- isolated Ni adatom on monolayer MoS2 under 3% biaxial tensile strain: PBEsol (remark: the same calculation in r2SCAN+rVV10 missed its lab check on barriers) hopping diffusion barrier E_hop along the lowest-barrier direction 0.822 eV
- (CH3)2NNH2 adsorbed on Ir(111) precovered with 1.9 (Cp) per nm², 1.61 nm² cell: RPBE//rev-vdW-DF2 (remark: the same calculation in rev-vdW-DF2 missed its lab check on clean surfaces; the layer has a lower arrangement that the search missed) adsorption energy, with more negative values meaning stronger binding 0.06 eV
- Ta [Im-3m, No. 229], Zn randomly substituted for Ta, mean over directions with stationary atoms, 3.0 defects for every 100 sites of the host lattice: LDA + Kubo-Greenwood on PBEsol geometries ρ_res 15.4 micro-ohm cm, specific residual resistivity of the defects ρ0/c 5.1 μΩ cm per % of sites
- monoclinic ZrO2, Ta replacing Zr paired with Ga replacing Zr (TaZr–GaZr), ground-state configuration in each charge state: DD-r2SCAN (remark: not checked against measurements) Ω_rel at q = 0 -6.3 Å³, strain derivative of the formation energy in charge state 0 under tensile biaxial strain in the (001) plane 230 meV/%, strain derivative of the defect formation energy under uniaxial tension along [100], charge state 0 43 meV/%
- the aqueous conversion of [TiO(C6H5NO2)(H2O)4]²⁺ (distorted octahedral, singlet, ligand bound by 1 carboxyl O, protonated at ring N) to [Ti(C6H5NO2)(OH)2(H2O)3]²⁺ (octahedral, singlet, ligand bound by 1 carboxyl O, protonated at ring N), balanced by liquid water; ligand, in any protonation state: picolinate: LC-ωPBE-D3(BJ)/SMD//B3LYP-D4 with no outer waters (remark: not checked against measurements) standard Gibbs energy difference (products − reactants) at 25 °C 8.2 kJ mol⁻¹
- reaction Cu(hfac)(vtms)* → Cu(vtms)* + hfac* on Al-terminated θ-CuAl2(001) precovered with 1.6 CH3CH(CH2)CH3 per nm², 1.83 nm² cell, hfac: hexafluoroacetylacetonate, vtms: vinyltrimethylsilane, SiC5H12: r2SCAN+rVV10//rev-vdW-DF2 (remark: the same calculation in rev-vdW-DF2 missed its lab check on clean surfaces' barriers; the layer has a lower arrangement that the search missed) forward activation barrier from the adsorbed reactant 0.35 eV, Ea,app (from the gas-phase reactant) -3.40 eV
- CH3Br adsorbed on Al-terminated D023-ZrAl3(110): detailed balance with unit sticking on rev-vdW-DF2 (remark: this method missed its lab check on binding energies) log10 of the desorption rate constant in s⁻¹ at 200 °C 10.7, log10 of the desorption rate constant in s⁻¹ at 300 °C 11.3, log10 of the desorption rate constant in s⁻¹ at 400 °C 11.7
- reaction Mo(CH2CHCH2)Cp(CO)2* → Mo(cyclo[CCHCHCHCH])(CH2CHCH2)(CO)2* + H* on Mo(321) precovered with 10.8 H per nm², 1.67 nm² surface supercell: harmonic transition-state theory on rev-vdW-DF2 (remark: this method missed its lab check on clean surfaces' barriers; the barrier may be too high, as the path starts above the reactants' lowest state; the barrier may be too low, as DFT didn't follow the whole path; may be too fast, as any rise to the separated fragments isn't counted) log10 of the reactive sticking probability at 300 °C, assuming no blocking by the layer 0.0
- anatase TiO2, N replacing O paired with Mg replacing Ti (NO–MgTi), charge 0, spin 1/2, about Cs symmetry, nucleus: N with 1 O at 1.36 Å and 2 Ti at 1.95 to 2.02 Å, part of the defect and with the most spin: DD-PBE0 on HSE06 geometries (remark: the sign means little, as η is near 1) ¹⁴N NQCC -4.78 MHz
- polar orthorhombic (Pca21) Hf0.5Zr0.5O2 with Y on 3.12% of the cation sites and F on 1.56% of the anion sites, stress-free, one quasi-random Zr16Hf15YO63F cell, lowest unconstrained path found for polarization reversal in 32 formula units: r2SCAN+rVV10 (remark: not checked against measurements) switching barrier Eb 54.9 meV per formula unit
- non-crystalline In–Ga–Zn oxide with [In]:[Ga]:[Zn] = 3:1:1, O atom (bonded to 2 In and 1 Ga; to 2 In and 2 Zn without the defect; 3.60 Å from the defect) at interstitial H (charge -1; as a hydroxyl; nearest metals Zn at 2.4 Å, In at 2.6 Å, Ga at 2.6 Å, In at 2.7 Å and In at 2.9 Å): r²SCAN (remark: such values missed their lab check; a learned potential made the glass; metals trap two of the electrons, and in HSE06 such forms are almost never as stable as charge +1; includes a lasting rearrangement of the glass) ¹⁷O C_Q 3.91 MHz, quadrupolar asymmetry 0.65
- amorphous Ga-Zn oxide (Ga:Zn = 1:2), Zn atom (bonded to 3 O; to 4 O without the defect; 1.61 Å from the defect) at an O vacancy (charge 0; the missing O was bonded to 1 Ga and 3 Zn; nearest metals Zn at 1.6 Å, Zn at 1.7 Å, Ga at 1.8 Å, Zn at 2.3 Å and Zn at 3.5 Å): r²SCAN (remark: not checked against measurements; a learned potential made the glass; with the core hole its sign may differ) initial-state contribution to the Zn 1s binding energy shift from the average over Zn atoms in the defect-free film 0.81 eV, defect-induced initial-state shift in the Zn 1s binding energy of the same atom 0.94 eV
- a shorted capacitor of wurtzite Al0.67Sc0.33N (0001) between Pt(111) electrodes, 8 cation planes thick, ordered alloy with zigzag chains of the rarer cation, fcc Pt strained to fit the film, abrupt single-domain model, with Ga in place of all the outermost cations at its top interface, polarized away from the top interface: LDA on r2SCAN+rVV10 geometries (remark: not checked against measurements) normal component of the electric field within the film (negative if directed against the polarisation) 3.0 MV/cm
- single Sc atom on suspended single-layer 1T-PtS2 with one V_S in the top face, adsorption from the upper side, 47 sheet atoms per supercell: r2SCAN+rVV10 highest occupied level relative to vacuum on the atom side -5.61 eV, E_LUMO − E_vac (atom side) -5.53 eV
- wurtzite AlN with Y on 25% of the cation sites, with the dopants confined to every second basal plane, stress-free, Al36Y12N48 cell, uniform polarization reversal through the layered hexagonal structure: r²SCAN half the switched polarization along c 116.7 μC cm⁻²
- diamond(111), with one H on each top C atom, after replacing 18.3 H per nm² by Cl, removal of one surface atom as CCl(g), surface unit cell of 0.88 nm²: HSE06//r2SCAN+rVV10 (remark: not checked against measurements; a rebuilt layer, which a real surface needn't reach; an upper bound) E_rem, lowest value among the sites found, any ligands sourced from the surface 10.75 eV
- a-InGaZnO4 (low density, 4.75 g/cc), O atom (neighbours Ga at 1.80 Å (which has 4 O), Ga at 1.86 Å (4 O), Ga at 2.27 Å (4 O); 2.59 Å from the defect) at an O vacancy (charge 0; the missing O was bonded to 2 In and 1 Ga; nearest metals Ga at 1.4 Å, In at 2.0 Å, In at 2.0 Å, Ga at 3.1 Å and Zn at 3.1 Å): HSE06 on r2SCAN geometries (remark: such values missed their lab check; a learned potential made the glass) ¹⁷O C_Q 5.86 MHz, quadrupolar asymmetry 0.45
- amorphous In-Ga-O with In:Ga = 1:2, Ga atom (neighbours O at 1.80, 1.82, 1.90 and 1.99 Å; nearest metal Ga at 2.97 Å; 2.1 Å from the defect) at an O vacancy (charge +2; the missing O was bonded to 1 In and 2 Ga; nearest metals Ga at 2.1 Å, Ga at 2.2 Å, In at 2.9 Å, In at 3.3 Å and Ga at 3.4 Å): r2SCAN ΔSCF (remark: not checked against measurements; a learned potential made the glass; without the cell's charged background, about 0.2 eV higher per unit of positive charge) ΔBE(Ga 2p) relative to the Ga mean in the defect-free film 0.34 eV
- α-Al2O3 [R-3c, No. 167], interstitial W (W_i), net magnetization 1 μB (q = -1), 0 μB (q = -2): HISS (remark: one charge is never the lowest (negative U); such values missed their lab check) structural relaxation energy of the q = -1 state from the atomic positions of the q = -2 state 1.13 eV, S (q = -1, from the q = -2 geometry) 15, effective phonon energy ħΩ in charge state -1, along the -1/-2 configuration coordinate 63 meV, structural relaxation energy of the q = -2 state from the atomic positions of the q = -1 state 1.11 eV, S (q = -2, from the q = -1 geometry) 15, effective phonon energy ħΩ in charge state -2, along the -1/-2 configuration coordinate 61 meV
- non-crystalline In–Ga–Zn oxide with [In]:[Ga]:[Zn] = 1:3:6, O atom (bonded to 2 Ga and 1 Zn; to 1 Ga and 2 Zn without the defect; 2.42 Å from the defect) at interstitial H (charge -1; as H on metal; nearest metals Zn at 1.6 Å, Zn at 1.7 Å, Zn at 2.9 Å, Zn at 3.1 Å and Zn at 3.2 Å): r²SCAN (remark: such values missed their lab check; a learned potential made the glass; usually not the lowest form at this charge; includes a lasting rearrangement of the glass) ¹⁷O C_Q 4.96 MHz, quadrupolar asymmetry 0.20
- shorted metal-insulator-metal capacitor with IrAl(110) electrodes and a wurtzite AlN(0001) dielectric, 8 cation planes thick, CsCl-type IrAl strained to fit the film, abrupt single-domain model, polarized from bottom to top, with one N vacancy in the outermost layer at the bottom interface, one per 83 Å², neutral cell, planes counted from the interface that the polarization points away from: r2SCAN+rVV10 (remark: not checked against measurements; the electrode is strained by up to 5.8%; an electrode reconstructed) plane-resolved DOS at E = EF in cation plane no. 1 0.0055 per eV per cation, plane-resolved DOS at E = EF in cation plane no. 2 0.00059 per eV per cation, plane-resolved DOS at E = EF in cation plane no. 3 5.8e-05 per eV per cation, plane-resolved DOS at E = EF in cation plane no. 4 1.1e-05 per eV per cation, plane-resolved DOS at E = EF in cation plane no. 5 3.7e-05 per eV per cation, plane-resolved DOS at E = EF in cation plane no. 6 0.00028 per eV per cation
- pristine Ti(0001), ordered monolayer of the amine C6H7N (R-NH2 → RNH2*, R = phenyl): BEEF-vdW on rev-vdW-DF2 geometries (remark: not checked against measurements; r2SCAN+rVV10's magnetism here may be an artefact; a small difference, which magnifies errors; at one density or more, not every molecule is bonded to the surface; at one density or more, a ring has leant over, and binds through its carbons; at one density or more, without spin, though the layer may be magnetic) energy change per molecule added on taking the packing density from 3.37 to 3.85 per nm² (negative if energy is released) -0.5 eV, energy change per molecule added on taking the packing density from 3.85 to 4.49 per nm² (negative if energy is released) -0.5 eV
- Ge(100)-(2×1), with one H on each dimer atom, reaction Ge-H* + Ti(NMe2)4 → Ge-NMe2* + TiH(NMe2)3 (ligand's swap with surface hydrogen), 1.28 nm² cell: RPBE//r2SCAN+rVV10 (remark: not checked against measurements; a lower path may exist) activation energy with respect to the adsorbed reactant 1.74 eV, saddle-point energy relative to the separated reactants 2.36 eV, reverse barrier (largest rise from a minimum to a saddle) 0.21 eV, overall energy barrier including desorption (largest rise from any state to a later one) 2.36 eV
- MgCp2 adsorbed on α-cristobalite SiO2(101) with 4.9 F per nm², undissociated, 0.61 molecules/nm²: HSE06-D3//r2SCAN+rVV10 (remark: not checked against measurements) Ead (negative values indicate attraction to the surface) -0.47 eV